DFT results

FeF4 (space group I41/a) by HSE06 → net magnetization 0.00 μB per atom
AgAu2Na3Se3 (space group P21/m, #11) by r2SCANh → net magnetization 0.00 μB per atom
rock-salt LaN (space group Fm-3m, #225) by r2SCAN → net magnetization 0.00 μB per atom
Cs2O4SrV (space group P21/m, #11) by r2SCAN+U → net magnetization 0.00 μB per atom
AuBiO2 (space group P21/m, #11) by r2SCAN → net magnetization 0.00 μB per atom
Bi2CaMn (space group P4/nmm, #129) by r2SCAN+rVV10 → net magnetization 0.00 μB per atom
InGaAl2Bi3As (space group Cm) by r2SCAN → net magnetization 0.00 μB per atom
PbSr2 (space group Fm-3m, #225) by r2SCAN → net magnetization 0.00 μB per atom